Simulation summary

Within GGA-PBEsol, the barium strontium aluminum oxide BaSr2AlO in P4/mmm (remark: without LO-TO splitting) is found to have a highest phonon wavenumber at q = 0 (without LO–TO splitting) of 217 cm⁻¹.
the manganese cadmium zinc oxide MnCdZnO3 in P-3m1 (fixed MgCdZnO3 cell) was studied in SevenNet-l3i5 (machine-learned potential) (remark: without LO-TO splitting), where its highest phonon wavenumber at q = 0 (without LO–TO splitting) equals 482 cm⁻¹.
Within GFN1-xTB (tight binding), the indium gallium aluminum phosphide InGaAlP3 in Cc (remark: without LO-TO splitting) is found to have a highest phonon wavenumber at q = 0 (without LO–TO splitting) of 404 cm⁻¹.
MnCo2Sn in Fm-3m (-3% biaxial strain in the (001) plane) was studied in PET-OMat-S (machine-learned potential) (remark: without LO-TO splitting), where its highest phonon wavenumber at q = 0 (without LO–TO splitting) equals 254 cm⁻¹.
Within r²SCAN+D3(BJ), ZrSe2 (zirconium diselenide) in R-3m (remark: without LO-TO splitting) is found to have a highest phonon wavenumber at q = 0 (without LO–TO splitting) of 265 cm⁻¹.
intermetallic Ti2CuPd5 in I4/mmm ((001)-plane biaxial strain: -3.6%, cell clamped out of plane) was studied in EAM (force field) (remark: without LO-TO splitting), where its highest phonon wavenumber at q = 0 (without LO–TO splitting) equals 315 cm⁻¹.
Within r²SCAN, intermetallic AuAg2 in C2/m ((001) in-plane biaxial strain of -0.75%) (remark: without LO-TO splitting) is found to have a highest phonon wavenumber at q = 0 (without LO–TO splitting) of 160 cm⁻¹.
Within HSE, intermetallic NiAu2CuSn2 in Immm (pressure: 16 GPa) (remark: without LO-TO splitting) is found to have a highest phonon wavenumber at q = 0 (without LO–TO splitting) of 233 cm⁻¹.
CdI2-type germanium diiodide was studied in r²SCAN+rVV10 (remark: without LO-TO splitting), where its highest phonon wavenumber at q = 0 (without LO–TO splitting) equals 175 cm⁻¹.
Within GGA-PBEsol, KNaAu2Te2 in Amm2 (on the lattice of KNaAu2Se2) (remark: without LO-TO splitting) is found to have a highest phonon wavenumber at q = 0 (without LO–TO splitting) of 206 cm⁻¹.
Within r²SCAN, Ge3Sn3Se2Te4 in C2/m (remark: without LO-TO splitting) is found to have a highest phonon wavenumber at q = 0 (without LO–TO splitting) of 164 cm⁻¹.
GaIn2AsSb2 in P-4m2 (pressure: 8 GPa) was studied in PET-MAD-S 1.6 (machine-learned potential) (remark: without LO-TO splitting), where its highest phonon wavenumber at q = 0 (without LO–TO splitting) equals 253 cm⁻¹.
chalcopyrite copper gallium telluride in I-42d (+3% axial strain in the [110] direction) was studied in r²SCAN (remark: without LO-TO splitting), where its highest phonon wavenumber at q = 0 (without LO–TO splitting) equals 204 cm⁻¹.
Si4C3Ge in I-42m was studied in r²SCAN (remark: without LO-TO splitting), where its highest phonon wavenumber at q = 0 (without LO–TO splitting) equals 733 cm⁻¹.
Within MACE-MPA-0 (machine-learned potential), Ge2AlTaO6 in R-3m (remark: without LO-TO splitting) is found to have a highest phonon wavenumber at q = 0 (without LO–TO splitting) of 764 cm⁻¹.
InGa2Al3Sb6 in P3m1 (+1% biaxial strain in the (11-20) plane) was studied in PET-MAD-S 1.6+D3(BJ) (machine-learned potential) (remark: without LO-TO splitting), where its highest phonon wavenumber at q = 0 (without LO–TO splitting) equals 321 cm⁻¹.
Within optB88-vdW, SrTe (strontium telluride) in P6_3/mmc (pressure: 1.5 GPa) (remark: without LO-TO splitting) is found to have a highest phonon wavenumber at q = 0 (without LO–TO splitting) of 173 cm⁻¹.
Within HSE, intermetallic TiIr7 in Fm-3m ((001) in-plane biaxial strain of -2%) (remark: without LO-TO splitting) is found to have a highest phonon wavenumber at q = 0 (without LO–TO splitting) of 235 cm⁻¹.
Within r²SCAN, the hafnium niobium fluoride HfNbF6 in Fm-3m (remark: doubtful: the cells may be in different spin or electronic states, so their differences needn't come from the stated change; without LO-TO splitting) is found to have a highest phonon wavenumber at q = 0 (without LO–TO splitting) of 540 cm⁻¹.
Na5HBr3F in Cm was studied in GGA-PBEsol (remark: without LO-TO splitting), where its highest phonon wavenumber at q = 0 (without LO–TO splitting) equals 694 cm⁻¹.
Within r²SCAN, the iridium germanide IrGe2 in Pnnm (remark: without LO-TO splitting) is found to have a highest phonon wavenumber at q = 0 (without LO–TO splitting) of 269 cm⁻¹.
intermetallic LaCu in Cmcm was studied in SevenNet-0 (machine-learned potential) (remark: doubtful: it relaxed to a cell whose proportions differ from the given one's by over 8%; without LO-TO splitting), where its highest phonon wavenumber at q = 0 (without LO–TO splitting) equals 103 cm⁻¹.
Within GGA-PBEsol, Cd4GeS5 in I4/mmm (on the lattice of Cd4SnS5) (remark: without LO-TO splitting) is found to have a highest phonon wavenumber at q = 0 (without LO–TO splitting) of 238 cm⁻¹.
the cesium scandium sulfide CsScS2 in P6_3/mmc (pressure: 3 GPa) was studied in GGA-PBEsol (remark: without LO-TO splitting), where its highest phonon wavenumber at q = 0 (without LO–TO splitting) equals 375 cm⁻¹.